C$_{10}$H$_{18}$BrNO$_4$S [P2$_1$]; r²SCAN+rVV10; ΔE$_f$: -0.37 eV per atom
Zr$_3$Ir$_2$In$_3$ [P$\bar{6}$2m]; r2SCAN; ΔE$_f$: -0.73 eV per atom